Relaxed structures from a DFT study of these cases:
- a 2-atom Pt cluster on bare NiAl(110)
- a single Pt adatom on bare NiAl(110)
- a 3-atom Pt cluster on bare NiAl(110)
- a 4-atom Pt cluster on bare NiAl(110)
- a 5-atom Pt cluster on bare NiAl(110)
- a 6-atom Pt cluster on bare NiAl(110)

They can include metastable forms and reference structures, such as a clean host or a free molecule. Learned potentials proposed many of the starting structures, and made any amorphous part.

A slab (Al32Ni32Pt), relaxed in r2SCAN+rVV10 with the first 32 atoms held:
65
Lattice="11.4299 0 0 -5.7149 8.0822 0 0 0 24.6" pbc="T T F"
Al 1.429 0 2
Al 4.286 0 2
Al 7.144 0 2
Al 10.001 0 2
Ni 0 2.021 2
Ni 2.858 2.021 2
Ni 5.715 2.021 2
Ni 8.572 2.021 2
Al -1.429 4.041 2
Al 1.429 4.041 2
Al 4.286 4.041 2
Al 7.144 4.041 2
Ni -2.858 6.062 2
Ni 0 6.062 2
Ni 2.858 6.062 2
Ni 5.715 6.062 2
Ni 0 0 4.021
Ni 2.858 0 4.021
Ni 5.715 0 4.021
Ni 8.572 0 4.021
Al -1.429 2.021 4.021
Al 1.429 2.021 4.021
Al 4.286 2.021 4.021
Al 7.144 2.021 4.021
Ni -2.858 4.041 4.021
Ni 0 4.041 4.021
Ni 2.858 4.041 4.021
Ni 5.715 4.041 4.021
Al -4.286 6.062 4.021
Al -1.429 6.062 4.021
Al 1.429 6.062 4.021
Al 4.286 6.062 4.021
Al 1.429 0 6.038
Al 7.144 0 6.039
Al 10.001 0.026 6.027
Ni 0 2.042 6.049
Ni 2.876 1.997 6
Ni 5.696 1.997 6
Ni 8.572 2.042 6.049
Al 1.477 4.041 5.99
Al 4.286 4.041 6.012
Al 7.096 4.041 5.991
Ni -2.857 6.04 6.049
Ni 0 6.04 6.049
Ni 2.876 6.085 6
Ni 5.696 6.085 6
Al -1.429 8.056 6.027
Al -1.429 4.041 6.118
Ni -0.018 0.041 7.941
Ni 8.591 0.041 7.941
Ni 2.92 4.041 7.931
Ni 5.653 4.041 7.931
Ni -2.839 8.042 7.941
Ni -0.019 8.041 7.941
Ni 0.301 4.041 7.959
Ni 8.272 4.041 7.96
Al 1.497 1.98 8.136
Al 4.286 1.991 8.136
Al 7.075 1.98 8.136
Al 1.497 6.102 8.136
Al 4.286 6.092 8.136
Al 7.075 6.102 8.136
Al -1.429 2.077 8.174
Al -1.429 6.006 8.174
Pt -1.429 4.042 9.673

A slab (Al32Ni32Pt), relaxed in RPBE with the first 32 atoms held:
65
Lattice="11.4299 0 0 -5.7149 8.0822 0 0 0 24.6" pbc="T T F"
Al 1.429 0 2
Al 4.286 0 2
Al 7.144 0 2
Al 10.001 0 2
Ni 0 2.021 2
Ni 2.858 2.021 2
Ni 5.715 2.021 2
Ni 8.572 2.021 2
Al -1.429 4.041 2
Al 1.429 4.041 2
Al 4.286 4.041 2
Al 7.144 4.041 2
Ni -2.858 6.062 2
Ni 0 6.062 2
Ni 2.858 6.062 2
Ni 5.715 6.062 2
Ni 0 0 4.021
Ni 2.858 0 4.021
Ni 5.715 0 4.021
Ni 8.572 0 4.021
Al -1.429 2.021 4.021
Al 1.429 2.021 4.021
Al 4.286 2.021 4.021
Al 7.144 2.021 4.021
Ni -2.858 4.041 4.021
Ni 0 4.041 4.021
Ni 2.858 4.041 4.021
Ni 5.715 4.041 4.021
Al -4.286 6.062 4.021
Al -1.429 6.062 4.021
Al 1.429 6.062 4.021
Al 4.286 6.062 4.021
Al 1.429 0 6.12
Al 7.144 0 6.12
Al 10.001 0.027 6.104
Ni 0.001 2.042 6.125
Ni 2.876 1.999 6.065
Ni 5.697 1.999 6.065
Ni 8.572 2.042 6.126
Al 1.471 4.041 6.072
Al 4.286 4.042 6.093
Al 7.102 4.042 6.073
Ni -2.858 6.041 6.126
Ni 0.001 6.041 6.125
Ni 2.876 6.084 6.065
Ni 5.697 6.084 6.065
Al -1.429 8.056 6.104
Al -1.429 4.041 6.186
Ni -0.025 0.05 8.094
Ni 8.598 0.05 8.094
Ni 0.273 4.042 8.097
Ni 2.921 4.042 8.082
Ni 5.652 4.042 8.082
Ni 8.3 4.042 8.098
Ni -2.832 8.034 8.094
Ni -0.025 8.034 8.094
Al 1.501 1.98 8.291
Al 4.286 1.99 8.296
Al 7.071 1.98 8.291
Al -1.429 2.1 8.343
Al -1.429 5.983 8.342
Al 1.501 6.103 8.291
Al 4.286 6.093 8.296
Al 7.071 6.103 8.291
Pt -1.428 4.042 9.927

A slab (Al32Ni32Pt2, net moment 0.6 μB), relaxed in r2SCAN+rVV10 with the first 32 atoms held:
66
Lattice="11.4299 0 0 -5.7149 8.0822 0 0 0 24.6" pbc="T T F"
Al 1.429 0 2
Al 4.286 0 2
Al 7.144 0 2
Al 10.001 0 2
Ni 0 2.021 2
Ni 2.858 2.021 2
Ni 5.715 2.021 2
Ni 8.572 2.021 2
Al -1.429 4.041 2
Al 1.429 4.041 2
Al 4.286 4.041 2
Al 7.144 4.041 2
Ni -2.858 6.062 2
Ni 0 6.062 2
Ni 2.858 6.062 2
Ni 5.715 6.062 2
Ni 0 0 4.021
Ni 2.858 0 4.021
Ni 5.715 0 4.021
Ni 8.572 0 4.021
Al -1.429 2.021 4.021
Al 1.429 2.021 4.021
Al 4.286 2.021 4.021
Al 7.144 2.021 4.021
Ni -2.858 4.041 4.021
Ni 0 4.041 4.021
Ni 2.858 4.041 4.021
Ni 5.715 4.041 4.021
Al -4.286 6.062 4.021
Al -1.429 6.062 4.021
Al 1.429 6.062 4.021
Al 4.286 6.062 4.021
Al 7.159 0.019 6.045
Al 9.987 0.019 6.044
Ni 0.021 2.016 6.026
Ni 2.859 2.003 6.016
Ni 5.693 2.014 6.025
Ni 8.572 2.051 6.044
Al -1.389 4.041 6.02
Al 1.454 4.04 6.01
Al 4.261 4.042 6.01
Al 7.104 4.041 6.021
Ni -2.856 6.031 6.044
Ni 0.022 6.068 6.024
Ni 2.856 6.08 6.016
Ni 5.693 6.066 6.026
Al -4.272 8.064 6.044
Al -1.444 8.064 6.045
Ni -2.857 4.041 7.832
Ni 0 0 7.924
Ni 5.715 0 7.927
Ni 0.115 4.043 7.908
Ni 2.858 4.041 7.938
Ni 5.599 4.039 7.908
Ni 8.572 0.031 7.991
Ni -2.857 8.051 7.991
Al 1.462 2 8.15
Al 4.253 6.083 8.15
Al -1.338 2.007 8.156
Al 4.251 2.001 8.15
Al 7.054 2.006 8.156
Al -1.339 6.076 8.156
Al 1.464 6.082 8.15
Al 7.053 6.075 8.155
Pt 8.573 2.682 9.852
Pt -2.858 5.401 9.852

A slab (Al32Ni32Pt2), relaxed in r2SCAN+rVV10 with the first 32 atoms held:
66
Lattice="11.4299 0 0 -5.7149 8.0822 0 0 0 24.6" pbc="T T F"
Al 1.429 0 2
Al 4.286 0 2
Al 7.144 0 2
Al 10.001 0 2
Ni 0 2.021 2
Ni 2.858 2.021 2
Ni 5.715 2.021 2
Ni 8.572 2.021 2
Al -1.429 4.041 2
Al 1.429 4.041 2
Al 4.286 4.041 2
Al 7.144 4.041 2
Ni -2.858 6.062 2
Ni 0 6.062 2
Ni 2.858 6.062 2
Ni 5.715 6.062 2
Ni 0 0 4.021
Ni 2.858 0 4.021
Ni 5.715 0 4.021
Ni 8.572 0 4.021
Al -1.429 2.021 4.021
Al 1.429 2.021 4.021
Al 4.286 2.021 4.021
Al 7.144 2.021 4.021
Ni -2.858 4.041 4.021
Ni 0 4.041 4.021
Ni 2.858 4.041 4.021
Ni 5.715 4.041 4.021
Al -4.286 6.062 4.021
Al -1.429 6.062 4.021
Al 1.429 6.062 4.021
Al 4.286 6.062 4.021
Al 4.257 0.003 6.022
Ni 0.014 2.038 5.991
Ni 2.829 2.043 5.994
Ni 5.717 2.003 6.036
Ni 8.582 2.007 6.042
Al -1.417 4.051 6.018
Al 1.418 4.069 6.014
Ni -2.869 6.042 5.999
Ni 5.728 6.024 6.022
Al -4.292 8.075 5.998
Al 4.338 8.074 5.976
Al 7.133 0.004 6.13
Al 4.289 4.043 6.056
Al 7.137 4.018 6.053
Ni 0.011 6.092 6.062
Ni 2.844 6.084 6.053
Ni 8.886 0.008 7.935
Ni -2.804 4.028 7.922
Ni 0.009 4.09 7.933
Ni 2.783 4.093 7.925
Ni -5.656 8.071 7.923
Ni -2.956 8.066 7.918
Ni 5.719 4.055 8.022
Ni 5.401 0.044 8.067
Al 1.388 2.047 8.135
Al 7.276 1.961 8.126
Al -1.338 2.061 8.136
Al 4.097 2.061 8.081
Al 4.332 6.03 8.146
Al 7.147 6.03 8.135
Al -1.482 6.05 8.135
Al 1.419 6.103 8.213
Pt 1.496 8.023 9.695
Pt 5.66 2.211 9.812

A slab (Al32Ni32Pt2), relaxed in r2SCAN+rVV10 with the first 32 atoms held:
66
Lattice="11.4299 0 0 -5.7149 8.0822 0 0 0 24.6" pbc="T T F"
Al 1.429 0 2
Al 4.286 0 2
Al 7.144 0 2
Al 10.001 0 2
Ni 0 2.021 2
Ni 2.858 2.021 2
Ni 5.715 2.021 2
Ni 8.572 2.021 2
Al -1.429 4.041 2
Al 1.429 4.041 2
Al 4.286 4.041 2
Al 7.144 4.041 2
Ni -2.858 6.062 2
Ni 0 6.062 2
Ni 2.858 6.062 2
Ni 5.715 6.062 2
Ni 0 0 4.021
Ni 2.858 0 4.021
Ni 5.715 0 4.021
Ni 8.572 0 4.021
Al -1.429 2.021 4.021
Al 1.429 2.021 4.021
Al 4.286 2.021 4.021
Al 7.144 2.021 4.021
Ni -2.858 4.041 4.021
Ni 0 4.041 4.021
Ni 2.858 4.041 4.021
Ni 5.715 4.041 4.021
Al -4.286 6.062 4.021
Al -1.429 6.062 4.021
Al 1.429 6.062 4.021
Al 4.286 6.062 4.021
Al 4.286 0 6.027
Al 7.144 0.025 6.021
Al 10.001 0 6.027
Ni 0.016 1.999 6
Ni 2.841 1.999 6
Ni 5.718 2.037 6.048
Ni 8.57 2.038 6.049
Al -1.39 4.041 5.989
Al 1.429 4.041 6.003
Al 4.248 4.041 5.99
Ni -2.86 6.045 6.049
Ni 5.718 6.045 6.048
Ni 0.016 6.084 6
Ni 2.841 6.084 6
Al -4.286 8.058 6.021
Al 7.143 4.041 6.176
Ni 5.728 0.031 7.927
Ni 8.559 0.031 7.927
Ni 0.067 4.041 7.919
Ni 2.79 4.041 7.919
Ni -2.87 8.051 7.927
Ni 5.728 8.052 7.927
Ni -2.512 4.041 8.003
Ni 5.371 4.042 8.004
Al -1.355 1.97 8.14
Al 1.429 1.992 8.144
Al 4.212 1.97 8.14
Al -1.355 6.113 8.14
Al 1.428 6.091 8.144
Al 4.212 6.113 8.14
Al 7.143 2.029 8.175
Al 7.143 6.054 8.175
Pt 7.146 4.042 9.601
Pt 7.163 4.043 11.94

A slab (Al32Ni32Pt2), relaxed in RPBE with the first 32 atoms held:
66
Lattice="11.4299 0 0 -5.7149 8.0822 0 0 0 24.6" pbc="T T F"
Al 1.429 0 2
Al 4.286 0 2
Al 7.144 0 2
Al 10.001 0 2
Ni 0 2.021 2
Ni 2.858 2.021 2
Ni 5.715 2.021 2
Ni 8.572 2.021 2
Al -1.429 4.041 2
Al 1.429 4.041 2
Al 4.286 4.041 2
Al 7.144 4.041 2
Ni -2.858 6.062 2
Ni 0 6.062 2
Ni 2.858 6.062 2
Ni 5.715 6.062 2
Ni 0 0 4.021
Ni 2.858 0 4.021
Ni 5.715 0 4.021
Ni 8.572 0 4.021
Al -1.429 2.021 4.021
Al 1.429 2.021 4.021
Al 4.286 2.021 4.021
Al 7.144 2.021 4.021
Ni -2.858 4.041 4.021
Ni 0 4.041 4.021
Ni 2.858 4.041 4.021
Ni 5.715 4.041 4.021
Al -4.286 6.062 4.021
Al -1.429 6.062 4.021
Al 1.429 6.062 4.021
Al 4.286 6.062 4.021
Al 7.159 0.019 6.124
Al 9.986 0.02 6.124
Ni 0.02 2.014 6.091
Ni 2.858 2.003 6.079
Ni 5.695 2.014 6.091
Ni 8.572 2.05 6.116
Al -1.393 4.041 6.098
Al 1.454 4.041 6.086
Al 4.261 4.042 6.086
Al 7.108 4.041 6.099
Ni -2.857 6.032 6.117
Ni 0.02 6.068 6.091
Ni 2.857 6.08 6.079
Ni 5.695 6.068 6.091
Al -4.271 8.063 6.124
Al -1.444 8.063 6.125
Ni -2.857 4.041 7.989
Ni 0 0 8.075
Ni 5.715 0 8.076
Ni 8.572 0.034 8.147
Ni 0.116 4.042 8.05
Ni 2.858 4.041 8.089
Ni 5.599 4.041 8.051
Ni -2.857 8.049 8.147
Al -1.342 2.015 8.315
Al 1.464 1.999 8.301
Al 4.251 2 8.301
Al 7.057 2.015 8.315
Al -1.342 6.067 8.315
Al 1.464 6.083 8.301
Al 4.251 6.083 8.301
Al 7.057 6.067 8.315
Pt 8.573 2.656 10.074
Pt -2.858 5.427 10.074

A slab (Al32Ni32Pt2, net moment 0.4 μB), relaxed in RPBE with the first 32 atoms held:
66
Lattice="11.4299 0 0 -5.7149 8.0822 0 0 0 24.6" pbc="T T F"
Al 1.429 0 2
Al 4.286 0 2
Al 7.144 0 2
Al 10.001 0 2
Ni 0 2.021 2
Ni 2.858 2.021 2
Ni 5.715 2.021 2
Ni 8.572 2.021 2
Al -1.429 4.041 2
Al 1.429 4.041 2
Al 4.286 4.041 2
Al 7.144 4.041 2
Ni -2.858 6.062 2
Ni 0 6.062 2
Ni 2.858 6.062 2
Ni 5.715 6.062 2
Ni 0 0 4.021
Ni 2.858 0 4.021
Ni 5.715 0 4.021
Ni 8.572 0 4.021
Al -1.429 2.021 4.021
Al 1.429 2.021 4.021
Al 4.286 2.021 4.021
Al 7.144 2.021 4.021
Ni -2.858 4.041 4.021
Ni 0 4.041 4.021
Ni 2.858 4.041 4.021
Ni 5.715 4.041 4.021
Al -4.286 6.062 4.021
Al -1.429 6.062 4.021
Al 1.429 6.062 4.021
Al 4.286 6.062 4.021
Al 4.286 0 6.109
Al 7.144 0.025 6.098
Al 10.001 0 6.109
Ni 0.016 2 6.065
Ni 2.842 2 6.065
Ni 5.719 2.037 6.119
Ni 8.568 2.037 6.119
Al -1.398 4.041 6.08
Al 1.429 4.041 6.085
Al 4.255 4.041 6.08
Ni -2.862 6.046 6.119
Ni 5.719 6.046 6.119
Ni 0.016 6.083 6.065
Ni 2.842 6.083 6.065
Al -4.286 8.058 6.098
Al 7.144 4.041 6.234
Ni 5.738 0.043 8.079
Ni 8.55 0.043 8.079
Ni 0.065 4.041 8.07
Ni 2.792 4.041 8.07
Ni -2.88 8.04 8.079
Ni 5.738 8.04 8.079
Ni -2.561 4.041 8.153
Ni 5.419 4.042 8.153
Al -1.354 1.972 8.288
Al 1.429 1.991 8.303
Al 4.211 1.972 8.288
Al -1.354 6.111 8.288
Al 1.429 6.092 8.303
Al 4.211 6.111 8.288
Al 7.144 2.073 8.354
Al 7.144 6.01 8.354
Pt 7.144 4.041 9.913
Pt 7.147 4.04 12.314

A slab (Al32Ni32Pt3), relaxed in r2SCAN+rVV10 with the first 32 atoms held:
67
Lattice="11.4299 0 0 -5.7149 8.0822 0 0 0 24.6" pbc="T T F"
Al 1.429 0 2
Al 4.286 0 2
Al 7.144 0 2
Al 10.001 0 2
Ni 0 2.021 2
Ni 2.858 2.021 2
Ni 5.715 2.021 2
Ni 8.572 2.021 2
Al -1.429 4.041 2
Al 1.429 4.041 2
Al 4.286 4.041 2
Al 7.144 4.041 2
Ni -2.858 6.062 2
Ni 0 6.062 2
Ni 2.858 6.062 2
Ni 5.715 6.062 2
Ni 0 0 4.021
Ni 2.858 0 4.021
Ni 5.715 0 4.021
Ni 8.572 0 4.021
Al -1.429 2.021 4.021
Al 1.429 2.021 4.021
Al 4.286 2.021 4.021
Al 7.144 2.021 4.021
Ni -2.858 4.041 4.021
Ni 0 4.041 4.021
Ni 2.858 4.041 4.021
Ni 5.715 4.041 4.021
Al -4.286 6.062 4.021
Al -1.429 6.062 4.021
Al 1.429 6.062 4.021
Al 4.286 6.062 4.021
Al 1.428 4.041 5.898
Al 4.286 0 6.038
Al 10.001 0 6.04
Al -1.479 4.042 6.013
Al 4.337 4.04 6.015
Al 7.144 4.042 5.98
Al 1.429 0.016 6.054
Ni -0.019 2.018 6.061
Ni 2.874 2.018 6.063
Ni 5.715 2.004 6.053
Ni 8.574 2.004 6.052
Ni -2.857 6.078 6.053
Ni -0.017 6.064 6.063
Ni 2.876 6.064 6.062
Ni 5.713 6.078 6.052
Al 1.429 8.066 6.054
Ni 0.071 4.04 7.728
Ni 2.783 4.04 7.727
Ni 5.856 4.042 7.939
Ni 8.435 4.04 7.938
Ni 2.885 0.024 7.964
Ni 11.404 0.024 7.966
Ni -0.026 8.058 7.965
Ni 2.883 8.058 7.967
Al 1.429 2.006 8.24
Al 7.143 1.965 8.155
Al 4.313 2.054 8.234
Al 9.974 2.053 8.236
Al -1.455 6.029 8.235
Al 4.314 6.028 8.235
Al -4.284 6.117 8.155
Al 1.428 6.076 8.239
Pt -1.23 4.04 9.797
Pt 4.087 4.042 9.794
Pt 1.428 4.041 9.853

A slab (Al32Ni32Pt3), relaxed in r2SCAN+rVV10 with the first 32 atoms held:
67
Lattice="11.4299 0 0 -5.7149 8.0822 0 0 0 24.6" pbc="T T F"
Al 1.429 0 2
Al 4.286 0 2
Al 7.144 0 2
Al 10.001 0 2
Ni 0 2.021 2
Ni 2.858 2.021 2
Ni 5.715 2.021 2
Ni 8.572 2.021 2
Al -1.429 4.041 2
Al 1.429 4.041 2
Al 4.286 4.041 2
Al 7.144 4.041 2
Ni -2.858 6.062 2
Ni 0 6.062 2
Ni 2.858 6.062 2
Ni 5.715 6.062 2
Ni 0 0 4.021
Ni 2.858 0 4.021
Ni 5.715 0 4.021
Ni 8.572 0 4.021
Al -1.429 2.021 4.021
Al 1.429 2.021 4.021
Al 4.286 2.021 4.021
Al 7.144 2.021 4.021
Ni -2.858 4.041 4.021
Ni 0 4.041 4.021
Ni 2.858 4.041 4.021
Ni 5.715 4.041 4.021
Al -4.286 6.062 4.021
Al -1.429 6.062 4.021
Al 1.429 6.062 4.021
Al 4.286 6.062 4.021
Ni 0.014 2.036 5.995
Ni 2.846 2.032 6.012
Al -1.439 4.031 6.024
Al 4.283 4.033 6.04
Al 7.143 4.013 6.019
Al 1.437 4.051 6.031
Ni -2.875 6.038 6.003
Ni 5.715 6.028 6.03
Ni 0.005 6.056 6.043
Al -4.284 8.071 6
Al -1.454 8.074 5.998
Al 4.328 8.078 5.978
Al 7.139 -0.001 6.146
Ni 5.724 2.002 6.054
Ni 8.559 2.004 6.051
Ni 2.861 6.075 6.051
Ni 8.888 0.03 7.941
Ni -0.025 4.039 7.917
Ni 5.756 3.992 7.922
Ni 8.547 3.987 7.931
Ni -5.65 8.074 7.908
Ni -2.909 8.058 7.916
Ni 2.85 3.942 7.957
Ni -0.299 8.064 8.011
Al 1.422 2.006 8.143
Al -1.368 2.055 8.142
Al -1.509 5.998 8.144
Al 7.153 6.023 8.145
Al 1.355 6.077 8.119
Al 4.237 2.025 8.154
Al 4.387 6.02 8.214
Al 7.121 1.972 8.262
Pt 1.527 8.018 9.651
Pt 2.809 5.502 9.907
Pt 2.397 7.136 11.789

A slab (Al32Ni32Pt3), relaxed in r2SCAN+rVV10 with the first 32 atoms held:
67
Lattice="11.4299 0 0 -5.7149 8.0822 0 0 0 24.6" pbc="T T F"
Al 1.429 0 2
Al 4.286 0 2
Al 7.144 0 2
Al 10.001 0 2
Ni 0 2.021 2
Ni 2.858 2.021 2
Ni 5.715 2.021 2
Ni 8.572 2.021 2
Al -1.429 4.041 2
Al 1.429 4.041 2
Al 4.286 4.041 2
Al 7.144 4.041 2
Ni -2.858 6.062 2
Ni 0 6.062 2
Ni 2.858 6.062 2
Ni 5.715 6.062 2
Ni 0 0 4.021
Ni 2.858 0 4.021
Ni 5.715 0 4.021
Ni 8.572 0 4.021
Al -1.429 2.021 4.021
Al 1.429 2.021 4.021
Al 4.286 2.021 4.021
Al 7.144 2.021 4.021
Ni -2.858 4.041 4.021
Ni 0 4.041 4.021
Ni 2.858 4.041 4.021
Ni 5.715 4.041 4.021
Al -4.286 6.062 4.021
Al -1.429 6.062 4.021
Al 1.429 6.062 4.021
Al 4.286 6.062 4.021
Al 1.437 0.031 6.038
Al 4.281 0.03 6.036
Ni -0.035 2 6.036
Ni 5.75 2.002 6.037
Ni 8.573 1.99 6.015
Al -1.457 4.042 5.997
Al 1.328 4.041 6.025
Al 4.387 4.041 6.023
Al 7.172 4.041 5.997
Ni -2.858 6.093 6.015
Ni -0.034 6.08 6.037
Ni 5.749 6.083 6.035
Al 1.434 8.052 6.036
Al 4.278 8.051 6.037
Ni 2.858 2.05 6.053
Ni 2.857 6.032 6.054
Ni 2.86 4.04 7.702
Ni -0.001 0 7.938
Ni 5.715 0 7.934
Ni 2.859 0.08 7.95
Ni -2.858 4.041 7.913
Ni 2.856 8.003 7.95
Ni -0.253 4.039 8.009
Ni 5.965 4.042 8.007
Al 7.185 1.964 8.162
Al 9.955 1.963 8.161
Al 1.369 2.069 8.218
Al 4.351 2.069 8.22
Al 1.364 6.013 8.219
Al 4.346 6.014 8.22
Al -4.241 6.119 8.16
Al -1.471 6.119 8.162
Pt 1.519 4.041 9.779
Pt 4.195 4.046 9.782
Pt 2.854 4.057 11.875

A slab (Al32Ni32Pt3), relaxed in r2SCAN+rVV10 with the first 32 atoms held:
67
Lattice="11.4299 0 0 -5.7149 8.0822 0 0 0 24.6" pbc="T T F"
Al 1.429 0 2
Al 4.286 0 2
Al 7.144 0 2
Al 10.001 0 2
Ni 0 2.021 2
Ni 2.858 2.021 2
Ni 5.715 2.021 2
Ni 8.572 2.021 2
Al -1.429 4.041 2
Al 1.429 4.041 2
Al 4.286 4.041 2
Al 7.144 4.041 2
Ni -2.858 6.062 2
Ni 0 6.062 2
Ni 2.858 6.062 2
Ni 5.715 6.062 2
Ni 0 0 4.021
Ni 2.858 0 4.021
Ni 5.715 0 4.021
Ni 8.572 0 4.021
Al -1.429 2.021 4.021
Al 1.429 2.021 4.021
Al 4.286 2.021 4.021
Al 7.144 2.021 4.021
Ni -2.858 4.041 4.021
Ni 0 4.041 4.021
Ni 2.858 4.041 4.021
Ni 5.715 4.041 4.021
Al -4.286 6.062 4.021
Al -1.429 6.062 4.021
Al 1.429 6.062 4.021
Al 4.286 6.062 4.021
Al 1.431 0.008 6.002
Al 4.238 0.025 5.969
Ni 0 2.021 5.993
Al -1.431 4.034 6.002
Al 7.192 4.017 5.969
Al 1.409 4.062 6.027
Ni 5.74 6.031 6.028
Ni -2.857 6.062 5.982
Ni -0.026 6.093 6.027
Al 4.306 8.061 6.028
Al 7.151 0.001 6.111
Ni 5.715 2.021 6.092
Ni 8.579 1.978 6.066
Ni 2.851 2.064 6.066
Al 4.279 4.041 6.111
Ni 2.857 6.062 6.08
Ni 2.814 0.04 7.919
Ni 5.425 0.009 7.918
Ni -2.814 4.002 7.919
Ni 6.005 4.032 7.917
Ni -0.075 4.053 7.922
Ni -5.64 8.071 7.922
Al -1.377 2.019 8.143
Al 1.377 2.023 8.143
Ni 2.598 4.081 8.062
Al -1.514 6.043 8.135
Al 4.473 5.977 8.13
Al -4.202 6.081 8.135
Al 1.241 6.147 8.13
Ni 3.116 8.044 8.063
Al 7.194 1.972 8.216
Al 4.236 2.071 8.216
Pt 7 0.103 9.759
Pt 4.429 3.941 9.759
Pt 2.858 6.063 9.857

A slab (Al32Ni32Pt3), relaxed in r2SCAN+rVV10 with the first 32 atoms held:
67
Lattice="11.4299 0 0 -5.7149 8.0822 0 0 0 24.6" pbc="T T F"
Al 1.429 0 2
Al 4.286 0 2
Al 7.144 0 2
Al 10.001 0 2
Ni 0 2.021 2
Ni 2.858 2.021 2
Ni 5.715 2.021 2
Ni 8.572 2.021 2
Al -1.429 4.041 2
Al 1.429 4.041 2
Al 4.286 4.041 2
Al 7.144 4.041 2
Ni -2.858 6.062 2
Ni 0 6.062 2
Ni 2.858 6.062 2
Ni 5.715 6.062 2
Ni 0 0 4.021
Ni 2.858 0 4.021
Ni 5.715 0 4.021
Ni 8.572 0 4.021
Al -1.429 2.021 4.021
Al 1.429 2.021 4.021
Al 4.286 2.021 4.021
Al 7.144 2.021 4.021
Ni -2.858 4.041 4.021
Ni 0 4.041 4.021
Ni 2.858 4.041 4.021
Ni 5.715 4.041 4.021
Al -4.286 6.062 4.021
Al -1.429 6.062 4.021
Al 1.429 6.062 4.021
Al 4.286 6.062 4.021
Al 4.321 0.005 6.032
Al 7.162 0.025 6.006
Al 9.974 0.007 6.011
Ni 0.015 2.001 6.025
Ni 2.844 1.982 6.043
Al 1.44 4.029 6.017
Al 4.234 4.024 6.002
Al -1.388 4.052 5.988
Ni 5.682 6.043 6.038
Ni 0.03 6.08 6.017
Ni 2.838 6.069 6.007
Al -4.313 8.06 6.01
Ni 5.729 2.046 6.079
Ni 8.563 2.055 6.061
Al 7.154 4.054 6.104
Ni -2.843 6.067 6.06
Ni -2.872 8.009 7.848
Ni 5.831 0.045 7.919
Ni 8.551 0.052 7.94
Ni 0.054 4.05 7.916
Ni 5.629 8.063 7.899
Ni 2.805 4.036 7.959
Ni -2.567 4.059 7.958
Ni 5.457 4.067 7.952
Al -1.393 2.004 8.142
Al 7.039 6.011 8.101
Al 4.192 6.101 8.148
Al 1.375 2.022 8.194
Al 4.298 2.009 8.197
Al 7.17 2.113 8.248
Al -1.292 6.093 8.199
Al 1.455 6.08 8.153
Pt 7.176 4.151 9.71
Pt 2.838 1.197 9.901
Pt -2.925 6.579 9.901

A slab (Al32Ni32Pt3), relaxed in r2SCAN+rVV10 with the first 32 atoms held:
67
Lattice="11.4299 0 0 -5.7149 8.0822 0 0 0 24.6" pbc="T T F"
Al 1.429 0 2
Al 4.286 0 2
Al 7.144 0 2
Al 10.001 0 2
Ni 0 2.021 2
Ni 2.858 2.021 2
Ni 5.715 2.021 2
Ni 8.572 2.021 2
Al -1.429 4.041 2
Al 1.429 4.041 2
Al 4.286 4.041 2
Al 7.144 4.041 2
Ni -2.858 6.062 2
Ni 0 6.062 2
Ni 2.858 6.062 2
Ni 5.715 6.062 2
Ni 0 0 4.021
Ni 2.858 0 4.021
Ni 5.715 0 4.021
Ni 8.572 0 4.021
Al -1.429 2.021 4.021
Al 1.429 2.021 4.021
Al 4.286 2.021 4.021
Al 7.144 2.021 4.021
Ni -2.858 4.041 4.021
Ni 0 4.041 4.021
Ni 2.858 4.041 4.021
Ni 5.715 4.041 4.021
Al -4.286 6.062 4.021
Al -1.429 6.062 4.021
Al 1.429 6.062 4.021
Al 4.286 6.062 4.021
Ni 0.013 2.035 5.993
Ni 2.846 2.033 6.008
Al -1.441 4.032 6.021
Al 1.436 4.049 6.03
Al 4.284 4.031 6.041
Al 7.144 4.011 6.021
Ni -2.877 6.038 6.001
Ni 5.713 6.025 6.027
Ni 0.008 6.055 6.042
Ni 2.861 6.073 6.043
Al -4.284 8.072 5.997
Al -1.453 8.072 5.998
Al 4.328 8.077 5.975
Ni 5.727 2 6.051
Ni 8.558 2.004 6.051
Al 1.427 8.08 6.148
Ni 8.9 0.032 7.946
Ni -0.03 4.042 7.914
Ni 5.758 3.989 7.931
Ni 8.547 3.989 7.934
Ni -5.646 8.073 7.906
Ni -2.913 8.06 7.917
Ni 2.852 3.94 7.958
Ni -0.306 8.065 8.015
Al 1.418 2.008 8.133
Al 4.234 2.023 8.14
Al -1.366 2.057 8.138
Al -1.512 5.999 8.136
Al 7.155 6.024 8.141
Al 1.359 6.07 8.114
Al 4.389 6.021 8.203
Al 7.131 1.972 8.252
Pt 1.519 8.011 9.639
Pt 2.819 5.513 9.903
Pt 2.331 7.129 11.785
